{"compound": "(110) face of rutile GeO2 without adsorbates", "system": "reaction Ge* + WF6(g) → [1 W in Ge's place, with 2 F adsorbed]* + GeF4(g) at a top Ge atom (originally bonded to 5 O), in-plane supercell area: 1.43 nm2", "method": "RPBE//r2SCAN+rVV10", "remark": "not checked against measurements; sensitive to the slab's thickness", "conversion energy ΔE_conv [eV]": -0.14}
{"compound": "adsorbate-free MnO(100)", "system": "reaction Mn* + AlCl3(g) → [1 Al in Mn's place, with 1 Cl adsorbed]* + MnCl2(g) at a top Mn atom (originally bonded to 5 O), in-plane supercell area: 1.35 nm2", "method": "ωB97M-V//r2SCAN+rVV10", "remark": "not checked against measurements", "conversion energy ΔE_conv [eV]": -1.11}